## Y2AuZn3Ga4 (space group C222), cadmium dopant on a gallium site (Cd_Ga) (site 1 of 3), substituted fraction x = 1/12
HISS results
average DOS within approximately ±0.4 eV of the Fermi level: 0.272 states/eV per atom

## TaMn4Zn (space group F-43m), neutral antisite manganese on the zinc sublattice (Mn_Zn), 24 atoms/cell
BLYP results
remark: doubtful
average DOS within approximately ±0.4 eV of the Fermi level: 1.185 states/eV per atom
spin polarization near the Fermi level: 5.43 %
cell spin magnetic moment: 4.519 μB
max. atomic spin moment m_s: 2.645 μB